| crystal | space group | system | theory | remark | result |
|---|---|---|---|---|---|
| ordered Hf0.5Ti0.5N | I41/amd, #141 | (001) surface plane, 8.7 Å thick layer | r²SCAN+rVV10 | doubtful: it includes the strain energy of another functional's geometry | surface energy 1.91 J/m² |
| ordered Sn0.25Ge0.75O2 | P2/m, #10 | neutral point defect v(O) (site 4 of 4), 48 atoms/cell | r2SCAN | - | mean outward shift of the defect site's first shell of neighbours -0.018 Å; largest shift of a host atom 0.056 Å |
| CaHfSiO5 | C2/c, #15 | point defect B(Si), 1 out of 4 | PBEsol | - | net spin moment of the cell 1 μB; largest spin moment on one atom 0.317 μB |
| Ca2Ag | I4/mmm, #139 | point defect Au(Ag), 1 out of 9 | HSE06 | - | substitution energy -1.00 eV |